{"formula": "α-cristobalite SiO2(101) surface with 4.9 single silanol groups per nm²", "case": "band of the Si-O stretch of OH bonded to Si (mixed with the bend of OH bonded to Si; motion of the slab's own bonds; the higher in wavenumber of 2 such; 6 modes per cell) at the reacting site before the step O-HfCl3* + Me2NNH2 → O-HfCl2(NHNMe2)* + HCl (earlier: HfCl4 binds at O-H and loses Cl as HCl), simulation cell of 1.6 nm²", "xc": "rev-vdW-DF2", "mean length of the bonds involved in the stretch [Å]": 1.639}
{"formula": "β-Si3N4(0001) with 6.0 NH2 and 6.0 NH per nm²", "case": "band of the symmetric N-H stretch of weakly hydrogen-bonded NH2 bonded to Si (one mode per cell) at the reacting site after the step N-H* + N-Hf(NH2)3* → (N)2Hf(NH2)2* + NH3 (earlier: HfCl4 binds at N-H and loses Cl as HCl, then NH3 replaces the grafted group's Cl with NH2, releasing HCl (three times)), 1.5 nm² cell", "xc": "rev-vdW-DF2", "remark": "the product may have lower forms", "mean length of the bonds involved in the stretch [Å]": 1.020}